Computed values

Formula & Case & Functional & Remark & Result \\
\hline
underdense amorphous InGaZnO4 of density 5.53 g/cm³ & In atom (bonded to 5 O at 2.09 to 2.17 Å), defect-free, quenched sample 3 & HSE06 on r2SCAN geometries & such values missed their lab check, which had only other elements; a learned potential made the glass & C_Q(¹¹⁵In) -176 MHz \\
amorphous indium gallium zinc oxide with an atomic ratio of In:Ga:Zn = 2:1:1 & In atom (bonded to 6 O; 2.89 Å from the defect) at interstitial H (charge -1; as a hydroxyl; nearest metals In at 2.8 Å, In at 2.8 Å, In at 2.9 Å, In at 3.0 Å and In at 3.1 Å) & r2SCAN meta-GGA & such values missed their lab check, which had only other elements; a learned potential made the glass; it may ionize in a larger cell; metals trap two of the electrons, and in HSE06 such forms are almost never as stable as charge +1; includes a lasting rearrangement of the glass & C_Q(¹¹⁵In) 89 MHz; electric field gradient asymmetry parameter 0.37 \\
amorphous indium gallium zinc oxide with an atomic ratio of In:Ga:Zn = 2:1:2 & In atom (bonded to 5 O and 1 H; to 6 O without the defect; 2.13 Å from the defect) at an O vacancy holding one H (charge -1; as H on metal; the missing O was bonded to 2 In and 2 Zn; nearest metals Zn at 2.0 Å, In at 2.1 Å, In at 2.3 Å, Zn at 2.4 Å and Ga at 2.7 Å) & LAK on r2SCAN geometries & such values missed their lab check, which had only other elements; a learned potential made the glass; it may ionize in a larger cell; metals trap two of the electrons, and in HSE06 such forms are almost never as stable as charge +1 & C_Q(¹¹⁵In) 138 MHz \\
amorphous indium gallium zinc oxide with an atomic ratio of In:Ga:Zn = 3:1:2 & In atom (bonded to 5 O at 2.08 to 2.32 Å), defect-free, quenched sample 2 & r2SCAN with semicore states & such values missed their lab check, which had only other elements; a learned potential made the glass & C_Q(¹¹⁵In) 427 MHz \\